Simulation summary

According to time-dependent r2SCAN, Mn₃Fe₃(PO₄)₄ [P2₁, no. 4] has a main peak of electron energy loss by TDDFT of 24.3 eV. According to r2SCAN, Ag2InAlTe4 [I-4] has a net magnetic moment of 0.00 μB/atom.